Relaxed structures from a DFT study of an adlayer of MeCp on Si-terminated HfSi(210) (axes b < c < a)

They can include metastable forms and reference structures, such as a clean host or a free molecule. Learned potentials proposed many of the starting structures, and made any amorphous part.

A slab (C54H63Hf48Si48), relaxed in rev-vdW-DF2 with the first 40 atoms held:
213
Lattice="14.6273 0 0 -0.3528 14.6231 0 0 0 25" pbc="T T F"
Si 0.354 1.42 6
Si 6.852 2.216 6
Si 11.236 5.076 6
Si 3.107 5.872 6
Si 7.491 8.732 6
Si 13.99 9.527 6
Si 3.746 12.387 6
Si 10.244 13.183 6
Hf 12.425 0.544 6.156
Hf 2.293 3.295 6.156
Hf 8.68 4.2 6.156
Hf 13.176 6.951 6.156
Hf 4.935 7.856 6.156
Hf 9.431 10.607 6.156
Hf 1.19 11.512 6.156
Hf 5.686 14.262 6.156
Hf 9.094 0.878 6.669
Hf 13.59 3.629 6.669
Hf 5.349 4.534 6.669
Hf 9.845 7.285 6.669
Hf 1.604 8.19 6.669
Hf 6.1 10.94 6.669
Hf 12.486 11.846 6.669
Hf 2.355 14.596 6.669
Si 4.535 1.957 6.825
Si 11.034 2.753 6.825
Si 0.79 5.613 6.825
Si 7.289 6.409 6.825
Si 11.673 9.269 6.825
Si 3.543 10.065 6.825
Si 7.928 12.925 6.825
Si -0.201 13.721 6.825
Si 4.901 0.217 8.543
Si 9.285 3.077 8.543
Si 1.156 3.873 8.543
Si 5.54 6.732 8.543
Si 12.038 7.528 8.543
Si 1.795 10.388 8.543
Si 8.293 11.184 8.543
Si 12.677 14.044 8.543
Hf 0.354 1.302 8.744
Hf 6.74 2.21 8.732
Hf 13.868 9.512 8.748
Hf 3.733 12.28 8.747
Hf 11.227 4.968 8.754
Hf 3.006 5.85 8.78
Hf 7.466 8.624 8.751
Hf 10.144 13.16 8.751
Hf 7.953 5.286 9.144
Hf 11.692 1.627 9.221
Hf 3.389 2.577 9.194
Hf 14.27 6.242 9.234
Hf 4.177 8.929 9.183
Hf 10.529 9.885 9.213
Hf 0.46 12.591 9.183
Hf 6.79 13.547 9.175
Si 9.101 0.776 9.37
Si 13.502 3.63 9.4
Si 9.729 7.293 9.441
Si 1.587 8.097 9.414
Si 5.985 10.968 9.444
Si 2.273 14.582 9.413
Si 5.366 4.432 9.489
Si 12.501 11.741 9.452
Hf 9.384 2.97 11.147
Hf 4.84 0.284 11.192
Si 7.44 1.082 11.223
Hf 1.089 3.952 11.189
Hf 5.597 6.67 11.208
Hf 11.95 7.571 11.178
Si 6.344 9.329 11.233
Hf 1.854 10.327 11.162
Hf 8.224 11.228 11.17
Hf 12.717 13.977 11.181
Si 13.868 1.963 11.3
Si 10.081 5.599 11.284
Si -0.128 8.476 11.333
Si 10.795 12.047 11.293
Si 3.704 4.768 11.426
Si 2.664 12.907 11.357
Si 7.777 5.032 11.759
Hf 9.424 14.299 11.827
Hf 1.462 0.576 11.876
Si 3.326 2.468 11.899
Hf 12.357 4.286 11.864
Hf 2.258 7.009 11.887
Si 4.097 8.961 11.912
Si 10.44 9.709 11.922
Si 0.339 12.6 11.869
Si 6.829 13.411 11.868
Si 11.603 1.628 11.992
Si 14.263 6.177 12.002
Hf 8.475 7.797 12.067
Hf 13.068 10.677 12.2
Hf 5.993 3.116 12.316
Hf 4.869 11.6 12.326
H 11.528 5.508 13.475
H 2.016 8.399 13.54
H 5.978 6.397 13.601
H 10.437 13.516 13.682
H 5.136 0.505 13.812
H 1.219 1.868 13.829
H 0.137 4.191 13.752
C 6.898 6.986 13.757
H 6.169 9.075 13.777
H 1.758 10.781 13.899
H 7.798 1.045 14.006
C 6.967 8.381 13.974
C 5.589 1.47 14.051
C 1.176 0.826 14.223
C 6.981 1.74 14.181
H 9.967 3.423 14.194
C 11.843 4.68 14.173
C 8.165 6.44 14.163
C 2.107 7.466 14.175
H 9.758 11.169 14.247
C 9.675 14.178 14.17
H 8.426 5.391 14.266
C 14.063 11.577 14.282
C 12.724 12.026 14.316
H 0.289 12.242 14.321
H 12.409 13.066 14.343
H 13.562 0.563 14.4
C 8.247 8.703 14.45
H 0.275 9.492 14.448
C 14.053 10.161 14.396
C 4.098 12.713 14.438
H 3.416 13.556 14.396
C 4.877 2.633 14.485
C 12.707 9.751 14.539
C 5.516 12.748 14.455
H 6.143 13.631 14.469
H 3.801 2.731 14.614
H 4.333 7.53 14.577
C 8.995 7.501 14.604
C 11.882 10.913 14.553
C 3.689 11.366 14.603
C 5.985 11.414 14.569
H 8.091 12.651 14.574
C 7.116 3.06 14.667
C 0.51 3.791 14.695
H 11.146 7.248 14.65
H 12.381 8.732 14.713
H 8.582 9.693 14.714
C 4.85 10.57 14.672
H 7.019 11.1 14.653
C 14.551 0.373 14.818
H 11.36 1.267 14.828
C 10.754 3.917 14.762
C 2.327 10.847 14.844
H 8.057 3.531 14.938
C 5.823 3.609 14.892
H 2.489 4.728 14.886
H -0.029 7.405 14.896
H 4.817 9.515 14.915
C 8.598 13.545 14.908
C 10.517 0.614 15.042
C 3.33 7.416 14.976
H 3.232 0.739 15.125
C 1.028 7.344 15.146
C 10.492 11.045 15.06
C 2.191 0.435 15.156
H 13.471 5.828 15.242
C 1.707 4.088 15.294
C 12.626 5.146 15.305
H 4.67 5.4 15.301
C 10.288 7.333 15.328
H 2.364 9.846 15.294
H 13.343 2.628 15.462
H 1.769 11.516 15.514
C 14.344 3.009 15.636
C 5.498 4.811 15.715
H 10.219 10.172 15.662
H 10.411 11.937 15.697
H 6.366 5.466 15.857
H 10.269 6.408 15.92
H 10.474 8.175 16.008
C -0.154 14.256 15.977
C 10.92 3.876 16.134
C 8.371 14.234 16.083
C 9.706 0.662 16.156
C 1.253 14.288 16.168
C 2.99 7.192 16.291
C 1.554 7.171 16.409
C 12.069 4.647 16.489
C 1.698 3.484 16.618
H 5.17 4.473 16.713
H 12.455 13.933 16.673
C 0.473 2.858 16.833
H 10.292 3.342 16.845
H 13.509 12.508 16.823
C 13.483 13.609 16.896
H 6.819 0.099 16.981
H 9.783 1.368 16.981
H 6.864 12.992 17.012
H 1.786 13.829 17.002
H 3.686 7.051 17.121
C 7.296 13.999 17.096
H 2.513 3.549 17.342
H 14.359 7.195 17.554
C 0.807 7.019 17.693
C 12.512 4.903 17.893
H 13.697 13.864 17.945
H 13.618 1.816 17.991
H 13.605 4.922 17.975
C 0.035 2.148 18.073
H 0.932 6.009 18.12
H 7.683 14.122 18.12
H 0.655 1.257 18.263
H 12.136 5.875 18.257
H 1.173 7.734 18.448
H 12.128 4.13 18.575
H 0.114 2.796 18.961

A slab (C54H63Hf48Si48), relaxed in rev-vdW-DF2 with the first 40 atoms held:
213
Lattice="14.6273 0 0 -0.3528 14.6231 0 0 0 25" pbc="T T F"
Si 0.354 1.42 6
Si 6.852 2.216 6
Si 11.236 5.076 6
Si 3.107 5.872 6
Si 7.491 8.732 6
Si 13.99 9.527 6
Si 3.746 12.387 6
Si 10.244 13.183 6
Hf 12.425 0.544 6.156
Hf 2.293 3.295 6.156
Hf 8.68 4.2 6.156
Hf 13.176 6.951 6.156
Hf 4.935 7.856 6.156
Hf 9.431 10.607 6.156
Hf 1.19 11.512 6.156
Hf 5.686 14.262 6.156
Hf 9.094 0.878 6.669
Hf 13.59 3.629 6.669
Hf 5.349 4.534 6.669
Hf 9.845 7.285 6.669
Hf 1.604 8.19 6.669
Hf 6.1 10.94 6.669
Hf 12.486 11.846 6.669
Hf 2.355 14.596 6.669
Si 4.535 1.957 6.825
Si 11.034 2.753 6.825
Si 0.79 5.613 6.825
Si 7.289 6.409 6.825
Si 11.673 9.269 6.825
Si 3.543 10.065 6.825
Si 7.928 12.925 6.825
Si -0.201 13.721 6.825
Si 4.901 0.217 8.543
Si 9.285 3.077 8.543
Si 1.156 3.873 8.543
Si 5.54 6.732 8.543
Si 12.038 7.528 8.543
Si 1.795 10.388 8.543
Si 8.293 11.184 8.543
Si 12.677 14.044 8.543
Hf 6.737 2.205 8.738
Hf 11.246 4.96 8.722
Hf 13.872 9.512 8.745
Hf 3.732 12.275 8.737
Hf 0.356 1.304 8.751
Hf 3.002 5.843 8.8
Hf 7.456 8.622 8.755
Hf 10.149 13.163 8.754
Hf 7.953 5.278 9.109
Hf 11.689 1.634 9.224
Hf 3.408 2.573 9.239
Hf 14.268 6.249 9.183
Hf 4.174 8.936 9.212
Hf 10.525 9.888 9.17
Hf 0.447 12.595 9.184
Hf 6.784 13.546 9.168
Si 9.106 0.776 9.384
Si 13.517 3.635 9.425
Si 9.731 7.282 9.371
Si 1.596 8.089 9.425
Si 5.988 10.959 9.428
Si 2.265 14.582 9.402
Si 5.381 4.439 9.515
Si 12.501 11.734 9.468
Hf 11.934 7.581 11.144
Hf 4.833 0.237 11.182
Si 7.434 1.081 11.242
Hf 9.366 2.962 11.152
Si 10.072 5.593 11.172
Hf 1.829 10.316 11.175
Hf 8.249 11.197 11.152
Hf 12.713 13.986 11.183
Si 13.849 1.964 11.294
Hf 1.095 3.924 11.317
Hf 5.641 6.706 11.282
Si -0.134 8.479 11.325
Si 6.336 9.35 11.269
Si 10.806 12.049 11.289
Si 2.586 12.896 11.26
Si 3.733 4.774 11.452
Si 7.812 5.104 11.716
Hf 8.513 7.827 11.807
Si 6.957 13.41 11.826
Hf 1.472 0.563 11.859
Hf 12.328 4.325 11.905
Si 14.228 6.188 11.864
Si 10.393 9.692 11.862
Si 0.253 12.523 11.893
Hf 9.476 14.314 11.867
Si 11.602 1.673 12.008
Si 3.467 2.407 11.975
Hf 2.271 7.047 11.956
Si 4.095 8.979 11.969
Hf 4.895 11.695 12.079
Hf 12.964 10.557 12.295
Hf 6.122 3.165 12.366
H 0.923 4.772 13.315
H 11.084 5.577 13.375
H 6.303 6.306 13.497
C 6.951 7.193 13.686
H 0.995 1.55 13.786
C 1.065 3.8 13.847
H 10.574 13.502 13.784
H 8.967 6.12 13.914
H 1.277 9.247 13.922
H 8.636 1.868 13.951
H 1.828 10.957 13.969
H 9.559 11.562 14.005
H 3.982 14.154 14.015
H 6.264 0.585 14.112
C 7.666 2.324 14.147
C 11.785 5.07 14.088
H 0.876 6.617 14.118
H 1.688 12.722 14.114
C 4.424 13.16 14.075
C 1.164 0.502 14.158
C 6.42 1.643 14.248
C 8.32 6.964 14.166
C 3.684 11.959 14.249
C 5.804 12.84 14.167
H 6.626 13.546 14.247
C 9.882 14.247 14.242
H 3.26 4.017 14.262
C 1.837 7.108 14.332
H 11.561 8.369 14.343
C 5.936 11.441 14.343
H 13.259 14.539 14.277
H 13.285 6.741 14.389
C 12.074 9.327 14.386
C 4.625 10.902 14.398
H 6.863 10.882 14.449
H 13.575 3.368 14.495
C 7.442 3.668 14.54
C 1.858 8.549 14.515
C 13.469 9.507 14.499
C 11.44 10.601 14.467
C 2.228 11.842 14.475
C 2.3 3.644 14.6
C 6.404 8.158 14.611
H 5.364 8.459 14.58
H 14.197 8.708 14.571
H 4.342 9.885 14.625
H 9.409 9.914 14.636
C 13.722 10.9 14.617
C 12.473 11.574 14.559
H 11.716 1.297 14.669
C 5.442 2.573 14.686
C 0.014 3.371 14.72
H 8.208 4.428 14.66
C 9.989 10.841 14.715
H 12.323 12.64 14.698
C 14.255 14.478 14.718
C 12.714 5.922 14.82
H 0.041 11.383 14.806
H 4.409 2.345 14.923
H 10.423 3.456 14.896
C 6.078 3.832 14.893
H 8.231 12.879 14.939
C 10.814 0.758 14.957
H 4.792 5.601 14.995
H 3.189 0.758 15.124
C 11.2 4.192 15.086
C 8.787 13.798 15.079
C 2.191 0.334 15.168
C 8.53 7.738 15.324
C 2.594 6.587 15.449
C 5.498 5.014 15.6
C 7.342 8.489 15.57
C 2.612 8.845 15.647
H 2.017 11.733 15.551
H 2.665 5.537 15.701
H 9.856 11.262 15.726
C 1.996 3.1 15.833
H 10.514 7.028 15.82
C 0.572 2.923 15.921
H 6.294 5.692 15.937
C -0.033 13.89 15.917
C 8.975 0.052 16.137
C 10.026 1.031 16.055
C 12.782 5.501 16.134
H 2.785 9.832 16.071
C 3.072 7.631 16.229
C 9.708 7.649 16.235
C 1.345 14.192 16.21
C 11.833 4.428 16.293
H 7.201 9.186 16.398
H 4.94 4.674 16.486
H 10.117 8.639 16.493
H 2.7 2.852 16.629
H 13.928 13.319 16.565
H 10.166 1.856 16.755
H 13.449 2.087 16.849
H 14.027 7.063 16.939
H 7.201 0.877 17.045
C 14.477 2.378 17.103
H 6.94 13.723 17.092
C 7.89 0.021 17.165
H 11.656 3.888 17.224
C 13.707 6.038 17.179
H 9.397 7.184 17.186
H -0.003 5.428 17.251
H 4.963 7.695 17.281
C 2.093 13.782 17.438
H 3.149 14.085 17.381
H 0.37 1.496 17.507
C 3.89 7.522 17.478
H 2.065 12.69 17.6
H 14.425 3.126 17.915
H 3.797 6.525 17.931
H 8.298 0.083 18.187
H 13.235 6.046 18.174
H 3.574 8.265 18.227
H 1.661 14.237 18.346

A slab (C54H63Hf48Si48), relaxed in rev-vdW-DF2 with the first 40 atoms held:
213
Lattice="14.6273 0 0 -0.3528 14.6231 0 0 0 25" pbc="T T F"
Si 0.354 1.42 6
Si 6.852 2.216 6
Si 11.236 5.076 6
Si 3.107 5.872 6
Si 7.491 8.732 6
Si 13.99 9.527 6
Si 3.746 12.387 6
Si 10.244 13.183 6
Hf 12.425 0.544 6.156
Hf 2.293 3.295 6.156
Hf 8.68 4.2 6.156
Hf 13.176 6.951 6.156
Hf 4.935 7.856 6.156
Hf 9.431 10.607 6.156
Hf 1.19 11.512 6.156
Hf 5.686 14.262 6.156
Hf 9.094 0.878 6.669
Hf 13.59 3.629 6.669
Hf 5.349 4.534 6.669
Hf 9.845 7.285 6.669
Hf 1.604 8.19 6.669
Hf 6.1 10.94 6.669
Hf 12.486 11.846 6.669
Hf 2.355 14.596 6.669
Si 4.535 1.957 6.825
Si 11.034 2.753 6.825
Si 0.79 5.613 6.825
Si 7.289 6.409 6.825
Si 11.673 9.269 6.825
Si 3.543 10.065 6.825
Si 7.928 12.925 6.825
Si -0.201 13.721 6.825
Si 4.901 0.217 8.543
Si 9.285 3.077 8.543
Si 1.156 3.873 8.543
Si 5.54 6.732 8.543
Si 12.038 7.528 8.543
Si 1.795 10.388 8.543
Si 8.293 11.184 8.543
Si 12.677 14.044 8.543
Hf 6.739 2.201 8.748
Hf 2.989 5.864 8.72
Hf 13.879 9.515 8.727
Hf 3.734 12.28 8.736
Hf 10.134 13.169 8.746
Hf 0.335 1.295 8.757
Hf 11.225 4.966 8.757
Hf 7.475 8.629 8.754
Hf 11.669 1.611 9.194
Hf 7.929 5.287 9.21
Hf 14.276 6.217 9.193
Hf 4.191 8.942 9.161
Hf 10.523 9.882 9.171
Hf 0.43 12.595 9.212
Hf 6.792 13.539 9.218
Hf 3.378 2.559 9.278
Si 9.107 0.781 9.439
Si 13.493 3.615 9.398
Si 5.341 4.429 9.37
Si 9.747 7.279 9.411
Si 1.611 8.092 9.368
Si 5.996 10.953 9.45
Si 12.506 11.738 9.435
Si 2.246 14.594 9.433
Hf 4.837 0.235 11.201
Hf 9.227 3.043 11.215
Hf 1.067 3.902 11.194
Si 3.67 4.745 11.184
Hf 5.559 6.678 11.194
Hf 12 7.607 11.195
Si -0.025 8.389 11.174
Hf 1.839 10.32 11.161
Hf 8.236 11.228 11.165
Si 10.822 12.013 11.201
Si 2.561 12.931 11.241
Hf 12.672 13.95 11.21
Si 7.419 1.036 11.261
Si 13.824 1.954 11.303
Si 10.111 5.641 11.324
Si 6.365 9.298 11.329
Hf 6.089 3.338 11.738
Si 11.473 1.84 11.84
Hf 2.33 6.983 11.803
Si 4.078 8.932 11.836
Hf 12.405 4.345 11.857
Si 7.781 5.414 11.919
Hf 8.628 7.973 11.875
Si 10.485 9.805 11.889
Si 0.264 12.545 11.949
Hf 1.391 0.519 11.959
Si 14.349 6.147 11.953
Si 6.824 13.394 11.955
Si 3.463 2.383 12.14
Hf 13.164 10.49 12.15
Hf 4.75 11.579 12.114
Hf 9.525 14.28 12.068
H 8.754 2.322 13.409
H 1.143 4.419 13.383
H 12.39 13.432 13.46
H 11.452 5.229 13.646
C 11.343 13.78 13.591
C 8.095 3.152 13.72
H 12.393 7.801 13.702
H 3.803 4.15 13.818
H 4.992 5.936 13.762
H 0.407 8.486 13.8
H 4.445 0.265 13.929
H 6.159 2.004 13.863
C 3.125 3.283 13.909
C 12.814 8.806 13.85
C 11.347 0.482 14.005
H 2.147 1.107 13.99
H 14.14 1.778 13.997
C 6.694 2.945 14.041
C 1.703 3.722 14.035
H 2.302 5.749 13.965
H 7.523 7.332 13.988
C 14.194 9.139 14.001
H 10.248 11.836 13.985
H 2.33 12.728 13.957
C 10.261 12.92 14.011
H 12.048 1.308 14.101
C 2.862 6.682 14.116
H 2.629 10.056 14.073
C 3.42 10.803 14.119
C 3.27 12.204 14.092
C 12.257 4.673 14.211
C 8.376 7.999 14.21
C 1.317 0.418 14.293
C 4.312 6.622 14.279
C 12.063 9.923 14.334
C 4.797 10.515 14.334
C 4.534 12.811 14.319
H 5.222 9.524 14.45
H 5.798 14.559 14.359
H 10.992 9.913 14.52
C 14.28 10.449 14.519
C 5.48 11.752 14.458
C 10.052 0.446 14.581
C 0.013 1.013 14.587
C 8.556 4.192 14.598
H 7.268 9.91 14.63
C 4.759 14.265 14.561
H 9.585 4.528 14.66
H 13.636 6.417 14.698
H 9.993 6.485 14.699
H 6.532 11.868 14.658
C 9.293 13.713 14.669
C 12.961 10.916 14.791
H 0.566 10.981 14.782
H 11.021 2.907 14.888
C 9.547 7.459 14.88
C 8.106 9.262 14.865
H 9.525 1.284 15.033
C 13.113 5.526 15.039
C 11.775 3.646 15.13
C 6.363 3.878 15.054
C 3.388 2.626 15.213
C 2.401 7.542 15.182
C 1.253 3.43 15.287
C 4.671 7.453 15.333
C 7.51 4.617 15.421
H 4.332 2.165 15.492
H 5.393 3.993 15.532
H 1.358 7.707 15.451
H 8.116 12.136 15.518
H 13.076 12.968 15.511
H 7.297 13.737 15.524
C 1.29 14.265 15.483
C 8.258 13.217 15.617
H 4.521 14.529 15.607
H 0.263 3.662 15.669
H 5.687 7.64 15.682
H 2.237 13.774 15.684
C 14.207 0.543 15.811
C 12.636 11.997 15.765
C 3.489 8.019 15.905
C 9.948 8.337 15.879
C 9.058 9.46 15.854
H 11.554 12.117 15.898
C 2.312 2.788 16.04
H 13.259 0.8 16.288
C 13.197 5.008 16.312
H 7.539 6.626 16.26
C 12.364 3.826 16.361
C 0.251 14.334 16.386
H 9.127 10.32 16.523
C 7.579 5.573 16.572
H 11.617 7.206 16.629
H 8.623 13.401 16.643
H 13.059 11.698 16.738
H 11.787 8.966 16.842
C 11.065 8.13 16.852
H 3.933 9.901 16.873
H 8.524 5.447 17.122
C 3.443 8.936 17.087
H 12.226 3.193 17.239
H -0.125 6.489 17.17
H 6.745 5.394 17.267
C 14.002 5.55 17.449
H 2.405 9.146 17.385
C 2.223 2.449 17.49
H 1.23 2.047 17.736
H 2.984 1.712 17.781
H 0.158 4.844 17.778
H 0.927 12.891 17.842
C 0.22 13.73 17.755
H 10.678 8.058 17.883
H 3.964 8.499 17.954
H 13.846 13.364 18.024
H 2.373 3.353 18.104
H 13.367 5.75 18.328
H 0.498 14.473 18.524
